Relaxed structures from a DFT study of these cases:
- MoO2Cl2 adsorbed on Co(0001), with a full layer of H in fcc hollows
- the reaction MoO2Cl2 → MoO2Cl* + Cl* on Co(0001), with a full layer of H in fcc hollows
- the reaction MoO2Cl2 → MoOCl2* + O* on Co(0001), with a full layer of H in fcc hollows

They can include metastable forms and reference structures, such as a clean host or a free molecule. Learned potentials proposed many of the starting structures, and made any amorphous part.

A slab (Cl2Co64H16MoO2, net moment 113.7 μB), relaxed in r2SCAN+rVV10 with the first 32 atoms held:
85
Lattice="9.8533 0 0 -4.9267 8.5332 0 0 0 25" pbc="T T F"
Co 0 1.422 6
Co 2.463 1.422 6
Co 4.927 1.422 6
Co 7.39 1.422 6
Co -1.232 3.556 6
Co 1.232 3.556 6
Co 3.695 3.556 6
Co 6.158 3.556 6
Co -2.463 5.689 6
Co 0 5.689 6
Co 2.463 5.689 6
Co 4.927 5.689 6
Co -3.695 7.822 6
Co -1.232 7.822 6
Co 1.232 7.822 6
Co 3.695 7.822 6
Co 1.232 0.711 8.001
Co 3.695 0.711 8.001
Co 6.158 0.711 8.001
Co 8.622 0.711 8.001
Co 0 2.844 8.001
Co 2.463 2.844 8.001
Co 4.927 2.844 8.001
Co 7.39 2.844 8.001
Co -1.232 4.978 8.001
Co 1.232 4.978 8.001
Co 3.695 4.978 8.001
Co 6.158 4.978 8.001
Co -2.463 7.111 8.001
Co 0 7.111 8.001
Co 2.463 7.111 8.001
Co 4.927 7.111 8.001
Co -0.004 1.424 10.056
Co 2.459 1.424 10.056
Co 4.922 1.425 10.053
Co 7.386 1.425 10.055
Co -1.235 3.558 10.054
Co 1.227 3.558 10.056
Co 3.689 3.557 10.053
Co 6.154 3.559 10.055
Co -2.468 5.691 10.055
Co -0.004 5.692 10.056
Co 2.459 5.691 10.053
Co 4.922 5.692 10.056
Co -3.699 7.825 10.055
Co -1.235 7.824 10.056
Co 1.226 7.824 10.056
Co 3.69 7.825 10.055
Co 1.231 0.713 12.039
Co 3.693 0.709 12.034
Co 6.157 0.709 12.033
Co 8.618 0.712 12.038
Co -0.002 2.846 12.039
Co 2.458 2.844 12.032
Co 4.924 2.849 12.03
Co 7.391 2.844 12.029
Co -1.229 4.98 12.031
Co 1.227 4.98 12.035
Co 3.696 4.976 12.029
Co 6.154 4.978 12.036
Co -2.464 7.115 12.034
Co -0.002 7.113 12.039
Co 2.458 7.114 12.032
Co 4.926 7.116 12.03
H 6.162 2.134 12.945
H -2.454 4.26 12.945
H 2.46 4.266 12.95
H 3.698 6.405 12.943
H 2.465 0 12.967
H 4.927 0.004 12.966
H 1.231 2.133 12.967
H 3.692 2.131 12.95
H 8.62 2.134 12.964
H 0.002 4.267 12.966
H 4.922 4.26 12.966
H -3.695 6.411 12.951
H -1.237 6.398 12.962
H 1.235 6.397 12.965
H -4.926 8.532 12.963
H 2.463 8.532 12.967
O 6.435 5.074 15.343
Cl 5.095 2.17 15.831
Cl 3.256 5.424 15.829
Mo 5.206 4.379 16.255
O 5.606 4.606 17.865

A slab (Cl2Co64H16MoO2, net moment 113.7 μB), relaxed in r2SCAN+rVV10 with the first 32 atoms held:
85
Lattice="9.8533 0 0 -4.9267 8.5332 0 0 0 25" pbc="T T F"
Co 0 1.422 6
Co 2.463 1.422 6
Co 4.927 1.422 6
Co 7.39 1.422 6
Co -1.232 3.556 6
Co 1.232 3.556 6
Co 3.695 3.556 6
Co 6.158 3.556 6
Co -2.463 5.689 6
Co 0 5.689 6
Co 2.463 5.689 6
Co 4.927 5.689 6
Co -3.695 7.822 6
Co -1.232 7.822 6
Co 1.232 7.822 6
Co 3.695 7.822 6
Co 1.232 0.711 8.001
Co 3.695 0.711 8.001
Co 6.158 0.711 8.001
Co 8.622 0.711 8.001
Co 0 2.844 8.001
Co 2.463 2.844 8.001
Co 4.927 2.844 8.001
Co 7.39 2.844 8.001
Co -1.232 4.978 8.001
Co 1.232 4.978 8.001
Co 3.695 4.978 8.001
Co 6.158 4.978 8.001
Co -2.463 7.111 8.001
Co 0 7.111 8.001
Co 2.463 7.111 8.001
Co 4.927 7.111 8.001
Co -0.006 1.425 10.055
Co 2.456 1.427 10.056
Co 4.92 1.428 10.055
Co 7.384 1.428 10.056
Co -1.239 3.56 10.055
Co 1.225 3.56 10.054
Co 3.688 3.559 10.055
Co 6.152 3.561 10.057
Co -2.472 5.694 10.054
Co -0.007 5.693 10.054
Co 2.458 5.693 10.051
Co 4.92 5.694 10.056
Co -3.7 7.827 10.055
Co -1.238 7.827 10.056
Co 1.224 7.827 10.053
Co 3.689 7.828 10.054
Co 1.229 0.715 12.038
Co 3.687 0.715 12.031
Co 6.158 0.717 12.031
Co 8.615 0.713 12.039
Co -0.004 2.842 12.03
Co 2.457 2.848 12.037
Co 4.923 2.848 12.038
Co 7.387 2.847 12.037
Co -1.239 4.983 12.029
Co 1.233 4.982 12.029
Co 3.692 4.973 12.03
Co 6.153 4.981 12.039
Co -2.468 7.114 12.039
Co -0.004 7.111 12.031
Co 2.456 7.118 12.026
Co 4.928 7.117 12.028
H 4.921 0.012 12.94
H 0 4.268 12.934
H 3.695 6.404 12.93
H 2.464 -0.001 12.967
H 9.85 0.002 12.961
H -1.231 2.137 12.965
H 1.229 2.136 12.967
H 3.693 2.134 12.959
H 6.155 2.133 12.964
H -2.464 4.269 12.962
H 2.458 4.27 12.965
H 4.925 4.269 12.968
H -1.236 6.401 12.962
H 1.238 6.393 12.958
H 6.154 6.401 12.967
H 2.461 8.529 12.965
O 0.534 7.687 15.406
Cl 0.132 4.512 15.873
Cl 3.418 6.294 15.856
Mo 1.215 6.44 16.303
O 1.01 6.835 17.918

A slab (Cl2Co64H16MoO2, net moment 113.7 μB), relaxed in r2SCAN+rVV10 with the first 32 atoms held:
85
Lattice="9.8533 0 0 -4.9267 8.5332 0 0 0 25" pbc="T T F"
Co 0 1.422 6
Co 2.463 1.422 6
Co 4.927 1.422 6
Co 7.39 1.422 6
Co -1.232 3.556 6
Co 1.232 3.556 6
Co 3.695 3.556 6
Co 6.158 3.556 6
Co -2.463 5.689 6
Co 0 5.689 6
Co 2.463 5.689 6
Co 4.927 5.689 6
Co -3.695 7.822 6
Co -1.232 7.822 6
Co 1.232 7.822 6
Co 3.695 7.822 6
Co 1.232 0.711 8.001
Co 3.695 0.711 8.001
Co 6.158 0.711 8.001
Co 8.622 0.711 8.001
Co 0 2.844 8.001
Co 2.463 2.844 8.001
Co 4.927 2.844 8.001
Co 7.39 2.844 8.001
Co -1.232 4.978 8.001
Co 1.232 4.978 8.001
Co 3.695 4.978 8.001
Co 6.158 4.978 8.001
Co -2.463 7.111 8.001
Co 0 7.111 8.001
Co 2.463 7.111 8.001
Co 4.927 7.111 8.001
Co -0.006 1.426 10.054
Co 2.457 1.427 10.053
Co 4.922 1.425 10.053
Co 7.386 1.426 10.056
Co -1.238 3.559 10.057
Co 1.226 3.559 10.055
Co 3.691 3.56 10.056
Co 6.153 3.557 10.055
Co -2.469 5.692 10.054
Co -0.005 5.691 10.056
Co 2.457 5.692 10.056
Co 4.921 5.692 10.055
Co -3.701 7.825 10.054
Co -1.237 7.825 10.053
Co 1.226 7.826 10.056
Co 3.687 7.826 10.055
Co 1.23 0.705 12.03
Co 3.686 0.717 12.031
Co 6.162 0.716 12.03
Co 8.619 0.712 12.04
Co 2.467 2.85 12.028
Co 4.922 2.845 12.04
Co 7.388 2.847 12.038
Co -0.01 2.852 12.031
Co -1.235 4.979 12.039
Co 1.227 4.978 12.04
Co 3.692 4.98 12.038
Co 6.154 4.973 12.028
Co -2.463 7.118 12.031
Co -0.003 7.107 12.026
Co 2.46 7.114 12.039
Co 4.917 7.116 12.027
H 4.926 0.007 12.93
H 1.228 2.141 12.928
H 6.15 6.397 12.927
H 0.001 0 12.963
H 2.471 0.003 12.97
H 7.388 0 12.968
H -1.228 2.132 12.966
H 3.694 2.128 12.968
H 6.157 2.134 12.965
H -2.464 4.272 12.964
H 0 4.267 12.972
H 2.461 4.266 12.965
H 4.926 4.267 12.964
H -1.236 6.396 12.96
H 1.234 6.4 12.963
H 3.695 6.4 12.964
O -3.252 6.739 15.372
Cl 1.45 1.405 15.811
Cl -0.298 7.959 15.846
Mo -2.511 7.955 16.265
O -2.758 7.589 17.88

A slab (Cl2Co64H16MoO2, net moment 113.7 μB), relaxed in r2SCAN+rVV10 with the first 32 atoms held:
85
Lattice="9.8533 0 0 -4.9267 8.5332 0 0 0 25" pbc="T T F"
Co 0 1.422 6
Co 2.463 1.422 6
Co 4.927 1.422 6
Co 7.39 1.422 6
Co -1.232 3.556 6
Co 1.232 3.556 6
Co 3.695 3.556 6
Co 6.158 3.556 6
Co -2.463 5.689 6
Co 0 5.689 6
Co 2.463 5.689 6
Co 4.927 5.689 6
Co -3.695 7.822 6
Co -1.232 7.822 6
Co 1.232 7.822 6
Co 3.695 7.822 6
Co 1.232 0.711 8.001
Co 3.695 0.711 8.001
Co 6.158 0.711 8.001
Co 8.622 0.711 8.001
Co 0 2.844 8.001
Co 2.463 2.844 8.001
Co 4.927 2.844 8.001
Co 7.39 2.844 8.001
Co -1.232 4.978 8.001
Co 1.232 4.978 8.001
Co 3.695 4.978 8.001
Co 6.158 4.978 8.001
Co -2.463 7.111 8.001
Co 0 7.111 8.001
Co 2.463 7.111 8.001
Co 4.927 7.111 8.001
Co -0.004 1.425 10.055
Co 2.459 1.425 10.055
Co 4.923 1.426 10.056
Co 7.385 1.426 10.056
Co -1.237 3.557 10.056
Co 1.227 3.558 10.054
Co 3.691 3.557 10.056
Co 6.154 3.558 10.056
Co -2.468 5.69 10.055
Co -0.004 5.691 10.056
Co 2.458 5.69 10.055
Co 4.922 5.691 10.053
Co -3.7 7.825 10.053
Co -1.235 7.825 10.052
Co 1.226 7.826 10.055
Co 3.69 7.825 10.051
Co 1.228 0.712 12.027
Co 3.698 0.715 12.034
Co 6.153 0.712 12.036
Co 8.619 0.716 12.031
Co -0.007 2.847 12.037
Co 2.465 2.849 12.033
Co 4.921 2.845 12.039
Co 7.39 2.845 12.04
Co -1.233 4.977 12.032
Co 1.229 4.978 12.04
Co 3.692 4.977 12.031
Co 6.155 4.979 12.035
Co -2.466 7.112 12.025
Co -0.001 7.114 12.037
Co 2.458 7.111 12.028
Co 4.926 7.11 12.028
H 1.231 2.143 12.942
H 3.697 6.401 12.947
H -2.45 8.529 12.94
H 4.918 8.525 12.945
H -1.23 2.13 12.973
H 3.691 2.128 12.968
H 6.159 2.134 12.963
H -2.463 4.269 12.963
H 0 4.266 12.967
H 2.465 4.27 12.967
H 4.925 4.271 12.964
H -1.23 6.399 12.952
H 1.232 6.402 12.965
H 6.152 6.404 12.957
H -0.002 8.532 12.968
H 2.465 8.532 12.951
O 1.576 0.853 15.327
Cl -2.497 6.314 15.852
Cl 3.851 7.618 15.874
Mo -3.834 8.079 16.267
O 1.274 0.001 17.868

A slab (Cl2Co64H16MoO2, net moment 113.7 μB), relaxed in r2SCAN+rVV10 with the first 32 atoms held:
85
Lattice="9.8533 0 0 -4.9267 8.5332 0 0 0 25" pbc="T T F"
Co 0 1.422 6
Co 2.463 1.422 6
Co 4.927 1.422 6
Co 7.39 1.422 6
Co -1.232 3.556 6
Co 1.232 3.556 6
Co 3.695 3.556 6
Co 6.158 3.556 6
Co -2.463 5.689 6
Co 0 5.689 6
Co 2.463 5.689 6
Co 4.927 5.689 6
Co -3.695 7.822 6
Co -1.232 7.822 6
Co 1.232 7.822 6
Co 3.695 7.822 6
Co 1.232 0.711 8.001
Co 3.695 0.711 8.001
Co 6.158 0.711 8.001
Co 8.622 0.711 8.001
Co 0 2.844 8.001
Co 2.463 2.844 8.001
Co 4.927 2.844 8.001
Co 7.39 2.844 8.001
Co -1.232 4.978 8.001
Co 1.232 4.978 8.001
Co 3.695 4.978 8.001
Co 6.158 4.978 8.001
Co -2.463 7.111 8.001
Co 0 7.111 8.001
Co 2.463 7.111 8.001
Co 4.927 7.111 8.001
Co -0.004 1.424 10.055
Co 2.458 1.424 10.054
Co 4.923 1.425 10.055
Co 7.386 1.425 10.056
Co -1.237 3.558 10.055
Co 1.227 3.558 10.054
Co 3.69 3.557 10.054
Co 6.153 3.559 10.057
Co -2.47 5.691 10.055
Co -0.005 5.691 10.054
Co 2.459 5.691 10.053
Co 4.921 5.692 10.057
Co -3.699 7.823 10.057
Co -1.237 7.824 10.056
Co 1.227 7.824 10.056
Co 3.692 7.825 10.056
Co 1.229 0.709 12.035
Co 3.694 0.708 12.031
Co 6.156 0.711 12.041
Co 8.619 0.709 12.034
Co -0.002 2.846 12.031
Co 2.458 2.847 12.027
Co 4.927 2.849 12.034
Co 7.384 2.846 12.031
Co -1.236 4.982 12.033
Co 1.23 4.977 12.026
Co 3.697 4.978 12.036
Co 6.156 4.976 12.039
Co -2.465 7.113 12.038
Co -0.005 7.115 12.034
Co 2.464 7.115 12.031
Co 4.923 7.114 12.037
H 3.699 2.133 12.942
H 8.612 2.128 12.946
H -0.003 4.28 12.946
H 1.232 6.403 12.941
H 0.002 0.004 12.966
H 2.463 0.002 12.965
H 4.927 -0.001 12.97
H 1.235 2.125 12.952
H 6.155 2.132 12.964
H -2.458 4.266 12.962
H 2.464 4.266 12.955
H 4.927 4.264 12.972
H -3.694 6.399 12.962
H -1.231 6.398 12.965
H 3.692 6.398 12.963
H 2.464 8.532 12.966
O -0.273 3.018 15.344
Cl 2.773 2.059 15.837
Cl 1.599 5.609 15.824
Mo 1.065 3.465 16.259
O 0.623 3.326 17.869

A slab (Cl2Co64H16MoO2, net moment 113.7 μB), relaxed in r2SCAN+rVV10 with the first 32 atoms held:
85
Lattice="9.8533 0 0 -4.9267 8.5332 0 0 0 25" pbc="T T F"
Co 0 1.422 6
Co 2.463 1.422 6
Co 4.927 1.422 6
Co 7.39 1.422 6
Co -1.232 3.556 6
Co 1.232 3.556 6
Co 3.695 3.556 6
Co 6.158 3.556 6
Co -2.463 5.689 6
Co 0 5.689 6
Co 2.463 5.689 6
Co 4.927 5.689 6
Co -3.695 7.822 6
Co -1.232 7.822 6
Co 1.232 7.822 6
Co 3.695 7.822 6
Co 1.232 0.711 8.001
Co 3.695 0.711 8.001
Co 6.158 0.711 8.001
Co 8.622 0.711 8.001
Co 0 2.844 8.001
Co 2.463 2.844 8.001
Co 4.927 2.844 8.001
Co 7.39 2.844 8.001
Co -1.232 4.978 8.001
Co 1.232 4.978 8.001
Co 3.695 4.978 8.001
Co 6.158 4.978 8.001
Co -2.463 7.111 8.001
Co 0 7.111 8.001
Co 2.463 7.111 8.001
Co 4.927 7.111 8.001
Co -0.004 1.425 10.053
Co 2.459 1.426 10.055
Co 4.923 1.425 10.053
Co 7.386 1.426 10.055
Co -1.236 3.559 10.056
Co 1.228 3.558 10.055
Co 3.691 3.558 10.056
Co 6.155 3.559 10.055
Co -2.467 5.691 10.056
Co -0.005 5.691 10.056
Co 2.459 5.692 10.055
Co 4.924 5.69 10.056
Co -3.699 7.824 10.054
Co -1.236 7.824 10.054
Co 1.228 7.824 10.055
Co 3.691 7.824 10.055
Co 1.235 0.711 12.027
Co 3.688 0.713 12.028
Co 6.162 0.714 12.03
Co 8.614 0.715 12.031
Co -0.007 2.847 12.034
Co 2.463 2.845 12.03
Co 4.927 2.847 12.036
Co 7.388 2.844 12.036
Co -1.232 4.98 12.037
Co 1.226 4.982 12.032
Co 3.696 4.982 12.032
Co 6.155 4.98 12.037
Co -2.465 7.113 12.04
Co -0.001 7.106 12.03
Co 2.461 7.113 12.042
Co 4.924 7.106 12.029
H 1.217 2.129 12.944
H 2.462 4.279 12.942
H 0.003 8.53 12.933
H 4.924 8.531 12.933
H 2.462 0 12.968
H 7.391 -0.001 12.969
H -1.229 2.133 12.967
H 3.708 2.131 12.952
H 6.155 2.134 12.964
H -2.463 4.266 12.96
H 0.005 4.262 12.964
H 4.924 4.263 12.965
H -3.694 6.403 12.966
H -1.232 6.404 12.967
H 1.233 6.401 12.967
H 3.695 6.402 12.966
O 2.369 3.013 15.318
Cl 0.575 0.377 15.846
Cl 4.313 0.485 15.836
Mo 2.411 1.617 16.253
O 2.4 2.101 17.856

A slab (Cl2Co64H16MoO2, net moment 112.7 μB), relaxed in r2SCAN+rVV10 with the first 32 atoms held:
85
Lattice="9.8533 0 0 -4.9267 8.5332 0 0 0 25" pbc="T T F"
Co 0 1.422 6
Co 2.463 1.422 6
Co 4.927 1.422 6
Co 7.39 1.422 6
Co -1.232 3.555 6
Co 1.232 3.555 6
Co 3.695 3.555 6
Co 6.158 3.555 6
Co -2.463 5.689 6
Co 0 5.689 6
Co 2.463 5.689 6
Co 4.927 5.689 6
Co -3.695 7.822 6
Co -1.232 7.822 6
Co 1.232 7.822 6
Co 3.695 7.822 6
Co 1.232 0.711 8.001
Co 3.695 0.711 8.001
Co 6.158 0.711 8.001
Co 8.622 0.711 8.001
Co 0 2.844 8.001
Co 2.463 2.844 8.001
Co 4.927 2.844 8.001
Co 7.39 2.844 8.001
Co -1.232 4.978 8.001
Co 1.232 4.978 8.001
Co 3.695 4.978 8.001
Co 6.158 4.978 8.001
Co -2.463 7.111 8.001
Co 0 7.111 8.001
Co 2.463 7.111 8.001
Co 4.927 7.111 8.001
Co -0.007 1.427 10.045
Co 2.454 1.423 10.026
Co 7.381 1.429 10.037
Co 1.228 3.561 10.03
Co 3.693 3.551 10.049
Co 2.453 5.689 10.023
Co 4.935 5.688 10.045
Co -3.691 7.826 10.038
Co 3.689 7.827 10.036
Co 4.922 1.451 10.074
Co -1.248 3.566 10.063
Co 6.135 3.567 10.088
Co -2.473 5.679 10.064
Co -0.02 5.699 10.085
Co -1.208 7.825 10.06
Co 1.228 7.832 10.054
Co 3.655 0.706 11.998
Co 8.655 0.682 11.997
Co 2.444 2.837 12.022
Co 0.043 2.857 11.974
Co 1.265 4.947 12.001
Co 3.671 5.005 12.003
Co -2.43 7.122 11.984
Co 2.479 7.059 11.966
Co 4.902 7.141 12.012
Co 1.206 0.716 12.061
Co 6.124 0.69 12.055
Co 7.374 2.848 12.053
Co 4.925 2.85 12.096
Co 6.196 4.968 12.1
Co 0.025 7.126 12.148
Co -1.222 4.952 12.15
H 2.439 0.02 12.942
H 3.662 2.103 12.918
H -1.208 3.412 12.945
H 4.897 4.36 12.931
H -3.713 6.443 12.855
H 4.72 0.034 13.014
H 1.216 2.088 12.991
H 0.13 4.325 12.988
H 2.487 4.251 12.971
H 1.244 6.256 12.954
H -1.182 6.415 13.006
H 3.729 6.435 12.973
H 1.38 7.839 12.97
H -4.867 8.499 13.013
O 7.437 1.37 13.196
H -2.676 4.724 13.33
H 5.391 2.48 13.625
Mo 6.051 3.757 14.726
O 7.479 3.283 15.419
Cl 5.552 5.882 15.475
Cl 4.326 2.797 15.908
